compound	space group	system	theory	computed band gap [eV]
SrInAlTe4	P4/nbm	-	TM	1.02
TiRuRhMg	F-43m	on the lattice of TiRuRhIn	LDA	0.00